Simulation summary

Co2La2I in P-6m2 / GGA-PBEsol / V/N: 24.2 Å3/atom
PdCo in R-3m, +1% [0001] uniaxial strain / GGA-PBE / magnetic moment per atom: 1.09 μB per atom [observed: unstrained PdCo (phase not stated): saturation moment per atom = 1.16 μB]
Ga4TeSeS2 in Fmm2 / r²SCAN / E_f: -0.43 eV per atom
Al4GaP4Sb in Cm, -3% biaxial strain in the (001) plane / GGA-PBE / longest Al bond length in the first coordination shell: 2.631 Å / ε_⊥ (normal to the (001) plane): 2.619 %
SnCu2MgTe4 in I-4, -1.5% [001] uniaxial strain / GGA-PBEsol / ΔE vs. the undeformed cell: 0.659 meV atom⁻¹ / uniaxial stress σ (positive in tension): -0.455 GPa
In2CTe in R3m / GGA-PBEsol / computed E_g: 0.00 eV
4H-metallic silver in P63/mmc, starting from the P63/mmc structure / DFT-LDA / D(E) averaged from about 0.2 eV below to about 0.2 eV above E_F: 0.278 states/eV per atom
Ti2ZrO6 in C2, (100) plane strained biaxially by -0.75% / rigid-ion Morse (force field) / V/N: 21.5 Å3/atom